Calculated properties

zircon-type ZrSiO4, Va_Si, charge 0, spin 1, about C1 symmetry, nucleus: Zr with 8 O at 2.03 to 2.46 Å, 3.39 Å from the atom with the most spin / DD-PBE0 on HSE06 geometries (remark: a lower, rearranged state exists; the state is in doubt) / quadrupolar coupling constant of ⁹¹Zr: -46.1 MHz / spin-up minus spin-down electron count in the atom's Voronoi cell: 0.007 electrons
monoclinic ZrO2 (space group P21/c), N_O–F_O center, charge +1, spin 1/2, on the O site with 3 Zr at a mean 2.09 Å and the O site with 3 Zr at a mean 2.09 Å, about C1 symmetry, nucleus: Zr with 5 O at 2.05 to 2.22 Å, 1 N at 2.13 Å and 1 F at 2.35 Å, 2.13 Å from the atom with the most spin / DD-PBE0 on HSE06 geometries (remark: this charge is never the stable one; the sign means little, as η is near 1) / quadrupolar coupling constant of ⁹¹Zr: -41.1 MHz
α-quartz SiO2 (space group P3221), Zr on Si's site next to interstitial Cu, charge +2, spin 1/2, about C1 symmetry, nucleus: Zr with 4 O at 1.88 to 2.06 Å, part of the defect, 3.0 Å from the atom with the most spin / PBEsol on HSE06 geometries (remark: not checked against measurements) / quadrupolar coupling constant of ⁹¹Zr: -83.1 MHz
sapphire (Al2O3), Zr_Al–Zn_Al center, charge -1, spin 1/2, about C1 symmetry, nucleus: Zr with 6 O at 1.96 to 2.23 Å, part of the defect and with the most spin / HSE06 (remark: not checked against measurements) / quadrupolar coupling constant of ⁹¹Zr: -40.6 MHz / electric field gradient asymmetry parameter: 0.37
HfZrO4 (space group Pc), F on O's site next to La on Hf's site, polar orthorhombic phase, Hf and Zr in alternate (001) planes, charge -1, spin 1/2, on the O site with 1 Hf and 2 Zr at a mean 2.11 Å, about C1 symmetry, nucleus: Zr with 7 O at 2.07 to 2.21 Å, 3.31 Å from the atom with the most spin / PBEsol on HSE06 geometries (remark: not checked against measurements) / quadrupolar coupling constant of ⁹¹Zr: 14.1 MHz
m-HfO2, Zr_Hf–Y_Hf center, charge +1, spin 1, about C1 symmetry, nucleus: Zr with 7 O at 2.00 to 2.27 Å, part of the defect, 3.65 Å from the atom with the most spin / DD-PBE0 on HSE06 geometries (remark: the sign means little, as η is near 1) / quadrupolar coupling constant of ⁹¹Zr: -27.5 MHz
wurtzite AlN, Zr_Al–Hf_Al center, charge +1, spin 1/2, about C1 symmetry, nucleus: Zr with 4 N at 2.04 to 2.10 Å, part of the defect and with the most spin / PBEsol on HSE06 geometries (remark: not checked against measurements) / quadrupolar coupling constant of ⁹¹Zr: 33.8 MHz